PBEsol predicts that cubic MgPb3 (#221) (remark: doubtful) has a N(E) within ~0.2 eV of EF of 0.323 states/eV per atom. PBEsol predicts that trigonal CoAuCu2Sn4 (#156) (-2% uniaxial strain along [11-20]) has a mean atomic volume of 18.6 Å³/atom.